Calculated properties

DFT-PBE predicts that ordered Sn0.5Si0.5O2 [No. 65] (under biaxial strain of +0.75% in the (001) plane) (remark: without LO-TO splitting) has a highest Γ-point phonon frequency of 787 cm-1.
PBE+D3(BJ) gives PbZnSeTe [No. 25] a calculated band gap of 0.00 eV.
HSE06@PBE gives the lead zirconium oxide PbZrO3 [No. 99] a calculated minimum direct band gap of 3.737 eV.
DFT (r2SCAN) predicts that intermetallic WMo2 [No. 69] has a cell volume per atom of 15.8 Å³/atom.